First-principles data

Within r²SCAN+rVV10 with HSE06 band edges, W(110) on a TiO2-terminated cubic perovskite-type SrTiO3(001) substrate is found to have an n-type Schottky barrier of 0.149 eV.

Within r²SCAN+rVV10 with HSE06 band edges, P6/mmm TiB2(0001) on P63mc AlN(0001)A (remark: this method failed a lab check: a barrier's change between two metals on one substrate) is found to have an n-type Schottky barrier of 2.68 eV and a p-type Schottky barrier of 2.97 eV.

Within r²SCAN+rVV10 with HSE06 band edges, the Zr2Si(001)/monoclinic ZrO2(11-1) interface (remark: this method failed a lab check: a barrier's change between two metals on one substrate) is found to have an n-type Schottky barrier of 0.946 eV and a p-type Schottky barrier of 4.26 eV.

Within r²SCAN+rVV10 with HSE06 band edges, the NbPd3(001)/Ar(100) interface (remark: this method failed a lab check: a barrier's change between two metals on one substrate) is found to have an n-type Schottky barrier of 3.44 eV and a p-type Schottky barrier of 6.97 eV.

P63/mmc Ti(0001) on Fm-3m SrF2(111) was studied in r²SCAN+rVV10 with HSE06 band edges (remark: this method failed a lab check: a barrier's change between two metals on one substrate), where its n-type Schottky barrier equals 1.54 eV and its p-type Schottky barrier equals 7.53 eV.

Within r²SCAN+rVV10 with HSE06 band edges, Pm-3m FeCo(110) on Aea2 Si2CN4(100) (remark: this method failed a lab check: a barrier's change between two metals on one substrate) is found to have an n-type Schottky barrier of 3.12 eV and a p-type Schottky barrier of 2.65 eV.

the Si(111)/Y5Ge3 interface was studied in r²SCAN with HSE06 band edges, where its n-type Schottky barrier equals 0.335 eV and its p-type Schottky barrier equals 0.784 eV.

Pnnm CuSe2(101) on I4/mmm SnF4(001) was studied in r²SCAN+rVV10 with HSE06 band edges (remark: this method failed a lab check: a barrier's change between two metals on one substrate), where its n-type Schottky barrier equals 0.0822 eV and its p-type Schottky barrier equals 5.46 eV.

P63/mmc Ho(0001) on Fdd2 Sr3As4(010) was studied in r²SCAN+rVV10 with HSE06 band edges (remark: this method failed a lab check: a barrier's change between two metals on one substrate; 4f levels left out), where its n-type Schottky barrier equals 0.530 eV and its p-type Schottky barrier equals 0.600 eV.

Within r²SCAN+rVV10 with HSE06 band edges, Pmmn Cu3Sn(021) on P63/mmc Li3As(0001) (remark: this method failed a lab check: a barrier's change between two metals on one substrate) is found to have an n-type Schottky barrier of 0.478 eV and a p-type Schottky barrier of 0.604 eV.

Within r²SCAN with HSE06 band edges, Au on Cd2SeTe(110) (remark: this method failed a lab check: a barrier's change between two contacts on one III–V crystal; this method failed a lab check: a barrier's change between two nitrides or other such compounds on Si or Ge) is found to have an n-type Schottky barrier of 0.0968 eV and a p-type Schottky barrier of 1.00 eV.

Within r²SCAN with hybrid band edges, an a-Ta0.7Si0.3O2.35/GaN gate stack (remark: a learned potential made the glass; this method failed a lab check: barrier for electrons) is found to have a conduction-band offset ΔE_c (Ta0.7Si0.3O2.35 minus GaN) of 1.46 eV.